{"formula": "CNZr₄", "sg": "I4₁md", "xc": "DFT-r2SCAN", "net magnetic moment [μB/atom]": 0.00}